Simulation summary

Compound, Symmetry, System, Functional, Result
AlNb2C MAX phase, P6_3/mmc, spin-orbit: if heavy, r2SCAN meta-GGA, "lowest principal value of ρe-ph at room temperature from r2SCAN with any correction for spin-orbit interaction 11.85 uOhm cm; resistivity anisotropy ρ_max/ρ_min (r2SCAN, with any spin-orbit correction) 5.01; ρph(77 K) from Ziman's formula (r2SCAN, with any SOC correction) 1.56 uOhm cm; phonon-limited TCR at room temperature (r2SCAN, including any SOC correction) 0.425 % per K; Drude relaxation time at room temperature (r2SCAN, with any spin-orbit correction) 13.4 fs; plasma energy ħω_p calculated with r2SCAN, including any SOC shift 4.76 eV"
Sc2In2N, R-3m, -, r2SCAN meta-GGA, lowest principal value of ρe-ph at room temperature from r2SCAN with any correction for spin-orbit interaction 15.97 uOhm cm